Computed values

- ZnLa₄HgSe₈ [I-4], (001) plane strained biaxially by -2%: PET-OMat-S (machine-learned potential) cell volume per atom 31.8 Å³ per atom
- Si₄C₃Ge [P3m1]: r2SCAN+rVV10 (remark: doubtful: it includes the strain energy of another functional's geometry) formation energy from the elements 0.02 eV/atom
- Cd₂Zn₆S₇Se [P3m1], (0001) plane strained biaxially by -1.6%: PBEsol (remark: doubtful) out-of-plane strain normal to (0001) 1.139 %
- MnCo₄Ni₃ [P-4m2], (100) plane strained biaxially by +3%: PET-OMat-S (machine-learned potential) cell volume per atom 11.3 Å³ per atom
- WMoTe₄, isolated sheet: HSE06@PBE CBM depth below vacuum 3.20 eV
- HfPb [Pm-3m]: PBEsol mean density of states in a window of roughly ±0.2 eV centred on E_F 1.233 states/eV per atom, average Fermi velocity 3.376 10⁵ m/s
- B2 MnAu [Pm-3m]: PBE calculated density 12.79 g/cm³, mean nearest-neighbour (NN) spacing 2.770 angstrom, unit-cell parameter a 3.198 angstrom, mean bond length between the Au site and its 8 nearest neighbours 2.770 angstrom [experiment: a = 3.255 Å (β, CsCl type)]
- ZrVTi₂Si₄ [Pmm2]: SevenNet-l3i5 (machine-learned potential) (remark: doubtful: it relaxed to a cell whose proportions differ from the given one's by over 8%) formation energy from the elements -0.50 eV/atom
- cadmium metavanadate [C2/m], lattice parameters set to ZnV₂O₆ values: PBEsol (remark: doubtful) direction-averaged hole mass m_h (harmonic mean) 2.372 m₀
- TaNiSi [F-43m]: WC (remark: without LO-TO splitting) highest phonon wavenumber at q = 0 (without LO–TO splitting) 307 cm⁻¹
- Pb₃ZrTi₂O₉ [Cmm2], at 7.5 GPa: HSE06 theoretical electronic band gap 3.36 eV
- CdSnSb2 [R3m]: PET-OMAD-S (machine-learned potential) cell volume per atom 34.3 Å³ per atom